initially bare Rh(111), after adsorbing 1.3 S per nm², 0.75 nm² cell by r2SCAN+rVV10 (remark: from a provisional projection; r2SCAN+rVV10's magnetism here may be an artefact) → avg. ICOHP (Rh–Rh back bonds, intact), before modification, surface Rh binding 1 added S -1.27 eV, avg. ICOHP (Rh–Rh back bonds, intact), after modification, surface Rh bound to 1 added S -1.12 eV